Calculated properties

Al–F bond cleavage AlF* → Al* + F* on the Al/Co-terminated (110) face of CoAl by harmonic transition-state theory on r²SCAN+rVV10//rev-vdW-DF2 (remark: the same calculation in rev-vdW-DF2 missed its lab check on barriers; the slab's lower magnetic state isn't used) → base-10 logarithm of the forward reaction rate constant in s⁻¹ at 200 °C -3.9, base-10 logarithm of the forward reaction rate constant in s⁻¹ at 300 °C -1.1, base-10 logarithm of the forward reaction rate constant in s⁻¹ at 400 °C 0.9, log10 of the reverse reaction rate per site in s⁻¹ at unit coverages and 300 °C 11.3, log10 of the reactive uptake coefficient per gas-surface collision at T = 300 °C 0.0
reaction Ru(acac)2(CO)2* → Ru(acac)(CO)2* + acac* on Ru(0001), acac: acetylacetonate by harmonic transition-state theory on RPBE//rev-vdW-DF2 (remark: DFT didn't follow the whole path; the reactant is unbound in this method, so this means little) → base-10 logarithm of the forward reaction rate constant in s⁻¹ at 200 °C 4.8, base-10 logarithm of the forward reaction rate constant in s⁻¹ at 300 °C 6.3, base-10 logarithm of the forward reaction rate constant in s⁻¹ at 400 °C 7.4